Ta4WNbC6 [P3m1]
functional: GGA-PBEsol
remark: doubtful: it includes the strain energy of another functional's geometry
formation energy per atom: -0.5 eV per atom

tetragonal Pb2SSe [P4/mmm]
functional: rev-vdW-DF2
formation energy per atom: -0.6 eV per atom

orthorhombic TiZrTaV [Pmm2]
functional: GGA-PBE
formation energy per atom: 0.1 eV per atom

rhombohedral HfTa2MoC4 [R3m]
functional: WC
remark: doubtful: it includes the strain energy of another functional's geometry
formation energy per atom: -0.6 eV per atom

rhombohedral In2B2AlP5 [R3m]
functional: GGA-PBE
remark: doubtful: it includes the strain energy of another functional's geometry
formation energy per atom: 0.0 eV per atom

L12 Ni3Fe [Pm-3m]
functional: MACE-MPA-0 (machine-learned potential)
formation energy per atom: -0.1 eV per atom

TiWCo4 [R-3m]
functional: LAK
remark: doubtful: it includes the strain energy of another functional's geometry
formation energy per atom: 0.0 eV per atom

tetragonal W7Ta [P-4m2]
functional: rVV10
formation energy per atom: 0.1 eV per atom

hexagonal SnVS2Se2 [P-6m2]
functional: optB88-vdW
remark: doubtful: it includes the strain energy of another functional's geometry
formation energy per atom: -0.4 eV per atom

rhombohedral Cd2Zn3Se5 [R3m]
functional: rSCAN
remark: doubtful: it includes the strain energy of another functional's geometry
formation energy per atom: -0.8 eV per atom

Na3LiI4 [P-43m]
functional: r²SCAN
formation energy per atom: -1.5 eV per atom

tetragonal Ca2MgPbGe2 [P-4m2]
functional: revPBE
formation energy per atom: -0.3 eV per atom

Ce2FeAlO6 [P4/mmm]
functional: GGA-PBE
formation energy per atom: -2.7 eV per atom

trigonal Mo2SSe2Te [P3m1]
functional: rSCAN
remark: doubtful: it includes the strain energy of another functional's geometry
formation energy per atom: -0.7 eV per atom

rhombohedral MoSTe [R3m]
functional: SCAN
remark: doubtful: it includes the strain energy of another functional's geometry
formation energy per atom: -0.6 eV per atom

hexagonal Mn3Ge [P6_3/mmc]
functional: AM05
formation energy per atom: -0.1 eV per atom

trigonal iridium ditelluride [P-3m1]
functional: PBE+D3(BJ)
formation energy per atom: -0.3 eV per atom

cubic Sr2CrTiO6 [Fm-3m]
functional: GGA-PBEsol
formation energy per atom: -2.9 eV per atom

rhombohedral Mg4Cd3O7 [R-3m]
functional: GGA-PBE
formation energy per atom: -1.9 eV per atom

BeHg3Zn2Se6 [Cm]
functional: r²SCAN
formation energy per atom: -0.5 eV per atom

tetragonal Hf3SnS8 [P-4m2]
functional: GGA-PBE
formation energy per atom: -1.0 eV per atom

monoclinic ZrVSe2Te2 [Pm]
functional: LDA
remark: doubtful: it includes the strain energy of another functional's geometry
formation energy per atom: -0.8 eV per atom

CoIrPAs [Pmm2]
functional: r²SCAN
formation energy per atom: -0.2 eV per atom

tetragonal Ga2PSb [P-4m2], ordered P-4m2 structure with 17% unlike-atom pairs
functional: GGA-PBEsol
formation energy per atom: -0.2 eV per atom